* GaCo2Hf [P4/mmm], Au_Co, 1 out of 16: vdW-DF3-opt2 (remark: doubtful: the average over energy may be far from the value at the Fermi level itself, and can even change the other way) density of states within about 0.4 eV of the Fermi energy 0.771 states/eV per atom
* AlCoTi [I4mm], neutral Vac_Ti, supercell size: 27 atoms: DFT-r2SCAN density of states within about 0.4 eV of the Fermi energy 0.813 states/eV per atom
* PtMn3Nb2 [R-3m], Ni_Pt, 1 out of 4: DFT-HSE06 density of states within about 0.4 eV of the Fermi energy 0.558 states/eV per atom
* Mn23C6 [Fm-3m], Ti_Mn (12-fold site), 1 out of 23: DFT-PBEsol (remark: doubtful) density of states within about 0.4 eV of the Fermi energy 1.156 states/eV per atom, spin polarization near E_F 2.50 %, net spin magnetic moment per cell 6.504 μ_B, largest single-site spin moment (m_max) 1.274 μ_B
* TaIr [Pmma]: r2SCAN+rVV10 density of states within about 0.4 eV of the Fermi energy 0.722 states/eV per atom
* Cu2Ir7La3 [C2/m], neutral Cu_La (20-fold site), supercell size: 36 atoms: r2SCAN+SOC density of states within about 0.4 eV of the Fermi energy 0.746 states/eV per atom
* Co2Rh3La2B4 [Fmmm], neutral B_Co, supercell size: 33 atoms: WC density of states within about 0.4 eV of the Fermi energy 0.398 states/eV per atom
* AlCoRuTa [F-43m], Ga_Al, 1 out of 8: DFT-r2SCAN density of states within about 0.4 eV of the Fermi energy 0.346 states/eV per atom, spin polarization near E_F 96.29 %, net spin magnetic moment per cell 8 μ_B, largest single-site spin moment (m_max) 1.168 μ_B